Calculated properties

Q: What does HISS give for a substitutional chlorine impurity (Cl_O) in amorphous In-Ga-Zn-O of composition In:Ga:Zn = 1:1:2 (on the O site with neighbors Zn (1.93 Å), Zn (2.01 Å), In (2.08 Å) and Zn (2.11 Å) in the pristine host) (remark: a learned potential made the glass; not checked against measurements; one site in one model; includes a lasting rearrangement of the glass)?
A: The Fermi level, counted upwards from the conduction band minimum, at which the ion takes two electrons and parts into a neutral O vacancy and a distant ion (charge +1) is 0.07 eV.

Q: What does r2SCAN+rVV10 give for the reaction O(surface) + 2 HF(g) → 2 F(surface) + H2O(g) on fluorinated anatase TiO2(101), with 5.2 terminal F and 5.2 bridging F per nm², after replacing 2.6 O per nm² by 2 F each (1.16 nm² cell) (remark: not checked against measurements; a rebuilt layer, which a real surface needn't reach)?
A: The coverage-averaged reaction energy, 0 → this coverage is -0.79 eV and the coverage-averaged reaction energy, 1.7 nm⁻² → this coverage is -0.90 eV.

Q: What does HSE06 on r2SCAN geometries give for an O atom (bonded to 2 In and 1 Ga; 2.59 Å from the defect) at interstitial H (charge +1; as a hydroxyl; nearest metals In at 2.5 Å, In at 2.6 Å, Ga at 2.9 Å, In at 3.2 Å and In at 3.5 Å) in amorphous InGaZnO4 of low density (5.53 g/cm³) (remark: such values missed their lab check; a learned potential made the glass)?
A: The ¹⁷O quadrupolar coupling constant C_Q is 4.85 MHz.

Task: estimate the LAK on r2SCAN geometries result for a Ga atom (bonded to 4 O; 3.85 Å from the defect) at interstitial H (charge -1; as H on metal; nearest metals Zn at 1.6 Å, Zn at 1.7 Å, In at 3.1 Å, In at 3.4 Å and Zn at 3.4 Å) in amorphous phase of In-Ga-Zn-O with 5:1:6 cation stoichiometry (remark: such values missed their lab check; a learned potential made the glass; usually not the lowest form at this charge; includes a lasting rearrangement of the glass; the sign means little, as η is near 1).
Answer: NQCC C_Q for Ga-71 -13.9 MHz